DFT results

the tetragonal TiNbO4(100) surface (I-4m2) (t_film = 3.9 Å) was studied in PBE, where its density of states N(E) averaged over approximately EF ± 0.2 eV equals 0.420 states/eV per atom and its maximum local spin moment equals 0.001 Bohr magnetons.

Within r²SCAN+rVV10, the antifluorite Mg2Sn(111) surface (Fm-3m) (t_film = 15.7 Å) (remark: doubtful: it includes the strain energy of another functional's geometry) is found to have a surface energy γ of 0.6 J/m^2.

tetragonal TbVO4 (I41/amd) was studied in HSE06, where its maximum local spin moment equals 5.893 Bohr magnetons.

GeSi2O6 (C222) was studied in HSEsol, where its calculated band gap equals 6.5 eV.

Within MS2, 2H-TaS2 (P63/mmc) is found to have a calculated band gap of 0.0 eV.

the orthorhombic FeSb2(010) surface (Pnnm) (t_film = 16.1 Å) was studied in PBEsol (remark: doubtful), where its density of states N(E) averaged over approximately EF ± 0.2 eV equals 0.663 states/eV per atom.

A sheet of Bi2Sb2Se3Te3 (C2/m) (1 layer) was studied in PBE+D3, where its energy of cleavage equals 0.4 J/m^2.

Within PBEsol, BaSnO2 (P21/c) is found to have an average volume per atom of 19 A^3/atom.